Calculated properties

α-cristobalite SiO2(101) with 4.9 single silanols per nm², reaction Ru(tmm)(CO)3 → Ru(tmm)(CO)2* + CO (Ru(tmm)(CO)3 = tricarbonyl(trimethylenemethane)ruthenium), 1.63 nm² cell, gas at 10 Pa by transition-state theory on optB88-vdW//r²SCAN+rVV10 (remark: r2SCAN+rVV10 missed its lab check on sticking probabilities; a lower path may exist) => Arrhenius activation energy at 250 °C, relative to the adsorbed state 1.58 eV, decadic logarithm of the rate coefficient in s⁻¹ for reaction out of the adsorbed state at 250 °C -2.4, lg(k_rev/s⁻¹), T = 250 °C 10.5, log10 of the fraction of impinging molecules that react at 250 °C -13.4
surface-hydroxylated (-111)-oriented monoclinic HfO2 carrying 2.3 terminally bound and 2.3 bridged OH per nm², reaction O-[C3H9Si]* + HfCl4 → O-HfCl3* + [C3H9Si]Cl at a full inhibitor layer of (dimethylamino)trimethylsilane (bound by SiMe3(NMe2) + H* → SiC3H9* + C2H7N; 3.1 per nm²), less one molecule per cell,, 1.31 nm² cell, gas at 10 Pa by transition-state theory on rev-vdW-DF2//r²SCAN+rVV10 (remark: not checked against measurements; the reference layer relaxed to a lower form; with estimated vibrations) => log10 of the site-normalized net reaction rate in s⁻¹ at 150 °C, with competing channels neglected -2.8, log10 of the site-normalized net reaction rate in s⁻¹ at 250 °C, with competing channels neglected 0.2, log10 of the site-normalized net reaction rate in s⁻¹ at 350 °C, with competing channels neglected 2.2
bare Ru(0001), Co(CO)3(NO) adsorbed, 1.01 nm² cell by optB88-vdW//r²SCAN+rVV10 (remark: not checked against measurements) => molecular adsorption energy, E(surface + molecule) − E(surface) − E(molecule) -3.35 eV
bare W(110), reaction [C6H5O3P]H* + MoCl5 → [C6H5O3P]MoCl4* + HCl at a full inhibitor layer of phenylphosphonic acid (bound by PhPO3H2 → PC6H6O3* + ½ H2; 2.0 per nm²), 1.48 nm² cell, gas at 10 Pa by transition-state theory on rev-vdW-DF2//r²SCAN+rVV10 (remark: not checked against measurements; the adsorbed precursor is ionized, so this holds only at about one per cell; with estimated vibrations) => Arrhenius activation energy at 400 °C, relative to the adsorbed state 0.58 eV, decadic logarithm of the rate coefficient in s⁻¹ for reaction out of the adsorbed state at 400 °C 7.1
(111)-oriented TiN terminated by a full monolayer of fluorine instead of the next plane of nitrogen, reaction F* + MoO2Cl2 → MoO2FCl2* (bound by one of its O in the place of that F), 0.93 nm² cell by r²SCAN+rVV10 (remark: other bonds change too) => d(Mo–F) of the new bond in the product 1.88 Å, d(O–Ti) of the new bond in the product 2.04 Å
clean Cu(111) surface, reaction AlEt3 → C6H14Al* + H* (by C-H scission; AlEt3 = triethylaluminium) at a full inhibitor layer of aniline (bound by aniline → C6H6N* + ½ H2; 5.4 per nm²), less one molecule per cell,, 1.48 nm² cell, gas at 10 Pa by transition-state theory on r²SCAN+rVV10 (remark: not checked against measurements; assumes that the H is carried off; with estimated vibrations) => log10 of the site-normalized net reaction rate in s⁻¹ at 150 °C, with competing channels neglected -4.6, log10 of the site-normalized net reaction rate in s⁻¹ at 250 °C, with competing channels neglected -3.9, log10 of the site-normalized net reaction rate in s⁻¹ at 350 °C, with competing channels neglected -3.4